Computed values

- CuIn₂O₄ in Fd3̄m: PBEsol near-Fermi-level density of states (DOS, window half-width ≈ 0.4 eV) 0.525 states/eV per atom, spin polarization near the Fermi level -69.14 %, isotropic shear modulus μ (Hill approximation) 38.92 GPa, E_VRH 107.2 GPa, C11 178.6 GPa, C12 129.2 GPa
- NbTi₃O₈ in C2/m, under biaxial strain of +1.2% in the (100) plane: GFN1-xTB (tight binding) (remark: doubtful: the average over energy may be far from the value at the Fermi level itself, and can even change the other way) near-Fermi-level density of states (DOS, window half-width ≈ 0.4 eV) 0.404 states/eV per atom
- Sr₃Ru₂O₅Br₂ in I4/mmm: LDA near-Fermi-level density of states (DOS, window half-width ≈ 0.4 eV) 0.623 states/eV per atom
- ordered Si₁.₅Ge₀.₅C in Pmm2, under biaxial strain of +1.6% in the (010) plane: SCAN (remark: doubtful) near-Fermi-level density of states (DOS, window half-width ≈ 0.4 eV) 0.132 states/eV per atom
- Sn₄Ge₇Si in P3m1, under biaxial strain of +0.8% in the (0001) plane: LDA near-Fermi-level density of states (DOS, window half-width ≈ 0.4 eV) 0.142 states/eV per atom, mean in-plane stress (negative in compression) 1.066 GPa
- GaAl₂H₉ in P3̄m1: PBE near-Fermi-level density of states (DOS, window half-width ≈ 0.4 eV) 0.040 states/eV per atom
- PdAu₄Cu₃Sn₄ in C2/m: PBE near-Fermi-level density of states (DOS, window half-width ≈ 0.4 eV) 0.350 states/eV per atom
- NbMnB2 in Amm2, no spin: PBE near-Fermi-level density of states (DOS, window half-width ≈ 0.4 eV) 0.859 states/eV per atom, E − EFM (FM-initialized reference) 191.8 meV per Mn atom
- TiSn3S4Te4 in C2/m, +5.4% shear strain between [100] and [010]: optB88-vdW near-Fermi-level density of states (DOS, window half-width ≈ 0.4 eV) 0.425 states/eV per atom, energy relative to the unstrained structure 5.263 meV/atom, stress in shear 1.057 GPa
- SnMo2ReS8 in P3m1: PBE+D3(BJ) near-Fermi-level density of states (DOS, window half-width ≈ 0.4 eV) 0.262 states/eV per atom
- Co₇PtPd₆ in P4/mmm: PBE near-Fermi-level density of states (DOS, window half-width ≈ 0.4 eV) 1.190 states/eV per atom, spin polarization near the Fermi level -72.40 %, highest spin moment of any atom 1.910 μB
- NaF2, sheet: PBE+U (remark: doubtful) near-Fermi-level density of states (DOS, window half-width ≈ 0.4 eV) 0.210 states/eV per atom
- SnZr₂CGe₂ in P3m1: vdW-DF2 near-Fermi-level density of states (DOS, window half-width ≈ 0.4 eV) 0.508 states/eV per atom
- Os₂B₃C in Pmn2₁: PBE near-Fermi-level density of states (DOS, window half-width ≈ 0.4 eV) 0.374 states/eV per atom
- Ru₂PtAg in P3m1, under biaxial strain of -3% in the (0001) plane: WC near-Fermi-level density of states (DOS, window half-width ≈ 0.4 eV) 0.676 states/eV per atom
- MnFeNi₂ in Pmmm: PBE near-Fermi-level density of states (DOS, window half-width ≈ 0.4 eV) 0.934 states/eV per atom, highest spin moment of any atom 2.784 μB
- AlTaSe₄ in P6̄m2: PBE+D3(BJ) (remark: doubtful) near-Fermi-level density of states (DOS, window half-width ≈ 0.4 eV) 0.686 states/eV per atom
- W₃SnSe₃Te₅ in Pm: PBE+D3(BJ) near-Fermi-level density of states (DOS, window half-width ≈ 0.4 eV) 0.431 states/eV per atom
- germanium disulfide (GeS₂) in Pa3̄: RPBE+D3 near-Fermi-level density of states (DOS, window half-width ≈ 0.4 eV) 0.432 states/eV per atom, ΔE relative to I4̄2d 379.9 meV/atom
- Ti₂TaW₃Al₁₀ in P4mm: PBE near-Fermi-level density of states (DOS, window half-width ≈ 0.4 eV) 0.500 states/eV per atom
- Au₂CuSn in P3m1, P = 8 GPa: LDA near-Fermi-level density of states (DOS, window half-width ≈ 0.4 eV) 0.358 states/eV per atom
- Ba₄Sb₃ in I4̄3d: LDA (remark: doubtful) near-Fermi-level density of states (DOS, window half-width ≈ 0.4 eV) 0.627 states/eV per atom
- Ti₃Mo₃Al₂C₄ in P3m1, under biaxial strain of +2% in the (101̄0) plane: PBEsol near-Fermi-level density of states (DOS, window half-width ≈ 0.4 eV) 0.455 states/eV per atom
- CuNi₂O₄ in Fd3̄m, under biaxial strain of +0.8% in the (001) plane: PBEsol (remark: doubtful) near-Fermi-level density of states (DOS, window half-width ≈ 0.4 eV) 0.562 states/eV per atom, spin polarization near the Fermi level 33.80 %, mean in-plane stress (negative in compression) 1.105 GPa
- V₄AlC₃ MAX phase: PBEsol near-Fermi-level density of states (DOS, window half-width ≈ 0.4 eV) 0.389 states/eV per atom
- Zr2CuSe4 in Fd-3m, +1% biaxial strain in the (110) plane: GFN1-xTB (tight binding) near-Fermi-level density of states (DOS, window half-width ≈ 0.4 eV) 0.867 states/eV per atom, energy relative to the unstrained structure 1.545 meV/atom, mean in-plane stress (negative in compression) 0.973 GPa
- Co₃Ni₅B₄ in Amm2, P = 6 GPa: PBE near-Fermi-level density of states (DOS, window half-width ≈ 0.4 eV) 0.896 states/eV per atom, spin polarization near the Fermi level -18.54 %, highest spin moment of any atom 0.595 μB
- Cr₅Se₈ in P3̄m1, P = 2 GPa: LDA near-Fermi-level density of states (DOS, window half-width ≈ 0.4 eV) 0.482 states/eV per atom, spin polarization near the Fermi level 69.32 %, highest spin moment of any atom 3.142 μB
- WCo2Al in Fm-3m, no spin: PBEsol (remark: doubtful) near-Fermi-level density of states (DOS, window half-width ≈ 0.4 eV) 1.302 states/eV per atom
- α-titanium aluminum carbide 312: revPBE near-Fermi-level density of states (DOS, window half-width ≈ 0.4 eV) 0.325 states/eV per atom
- HfZr₂CN₂ in C2/m, under biaxial strain of +0.5% in the (001) plane: PBEsol near-Fermi-level density of states (DOS, window half-width ≈ 0.4 eV) 0.274 states/eV per atom, energy relative to the unstrained structure 0.917 meV/atom, mean in-plane stress (negative in compression) 2.575 GPa
- WZr3Te8 in Imm2, on the lattice of WMo3Te8: optB88-vdW near-Fermi-level density of states (DOS, window half-width ≈ 0.4 eV) 0.764 states/eV per atom